Computed values

1. La4Cu2O8SSe2 in Ccce: the study of doping limits (r²SCAN, against HSE06's band edges) upper limit of the Fermi level under n-type doping, measured down from the CBM 2.22 eV
2. Cd4Al6O13 in Iba2: the study of doping limits (r²SCAN, against HSE06's band edges) upper limit of the Fermi level under n-type doping, measured down from the CBM 1.00 eV, EF − EV at the p-type doping limit 1.04 eV